DFT results

GaCo4Ti3 (R-3m); GGA-PBEsol; largest local moment: 0.86 μB; μ_0M_s: 0.33 T; abs((N_↑ − N_↓)/(N_↑ + N_↓)) at E_F: 46 %; E(lowest non-FM order) − E(FM): 21 meV per magnetic atom
Ru3Hf3SiAs2 (P-62m); r²SCAN; calculated E_gap: 0.00 eV